Formula; System; Functional; Remark; Isotropic ²⁷Al hyperfine coupling a [MHz]; Axial ²⁷Al hyperfine coupling b (A∥ = a + 2b) [MHz]
wurtzite aluminum nitride; Pt(Al) defect, charge +1, spin 1, about C3v symmetry, nucleus: Al with 4 N at 1.87 to 1.91 Å, 2.99 Å from the atom with the most spin, mean of 3 alike; HSE06 hybrid DFT; the isotropic part lacks core polarization; -4.17; 0.41